rev-vdW-DF2 run on the reaction MoCl4* + B* → MoCl3* + BCl* on Mo(110) (remark: further bonds break past the saddle) finished: Mo-Cl distance in the transition state (breaking bond) = 3.39 Å, Cl-B distance in the transition state (forming bond) = 1.85 Å, magnitude of the transition state's imaginary frequency (rigid slab) = 51 cm-1, net Bader charge on the adsorbate in the transition state = -1.92 e, zero-point correction to the forward barrier = -0.02 eV
rev-vdW-DF2 run on the reaction MoO2Cl2* + Si* → MoO2Cl* + SiCl* on Si-terminated hexagonal MoSi2(10-11) finished: Mo-Cl distance in the transition state (breaking bond) = 2.63 Å, Cl-Si distance in the transition state (forming bond) = 2.50 Å, magnitude of the transition state's imaginary frequency (rigid slab) = 67 cm-1, net Bader charge on the adsorbate in the transition state = -2.02 e, zero-point correction to the forward barrier = -0.02 eV